Q: What does HSE06 give for sulfur replacing fluorine (S_F) in lithium hexafluorogermanate (P4_2/mnm) (on the 8j site with fractional coordinates 0.31, 0.31, 0.35) (remark: further charges may be stable)?
A: The transition level above valence band (+3/+2) is 2.30 eV, the transition level below conduction band (+3/+2) is 6.51 eV, the transition level above valence band (+2/+1) is 3.08 eV, the transition level below conduction band (+2/+1) is 5.73 eV, the transition level above valence band (+1/0) is 3.57 eV and the transition level below conduction band (+1/0) is 5.25 eV.

Q: What does r2SCAN give for a pair made of barium replacing hafnium and lutetium replacing hafnium (Ba_Hf–Lu_Hf) in monoclinic hafnium dioxide (P2_1/c) (remark: the host may rearrange around Ba_Hf–Lu_Hf(0); the host may rearrange around Ba_Hf–Lu_Hf(-1))?
A: The transition level above valence band (0/-1) is 0.26 eV.